First-principles data

1. tetragonal CsSrBi [P4/nmm, tetragonal], (100) face, 11.4 Å film: DFT (LDA) (remark: doubtful: it includes the strain energy of another functional's geometry) E_surf 0.37 J/m2
2. monoclinic Bi₂In₂Te₅S [Pm, monoclinic]: DFT (LDA) volume per atom 29.8 Å³ per atom
3. monoclinic lithium monophosphide [P2₁/c, monoclinic], Te substituting for P (Te_P) (4-fold site), 1 in 32: DFT (r2SCAN) substitution energy E_sub 1.22 eV
4. MgCd3Sn2O6 [Pm], Ge substituting for Sn (site 2 of 2), 1 in 8: TASK calculated max. energy gap near EF 1.627 eV, calculated HOMO-LUMO gap 1.627 eV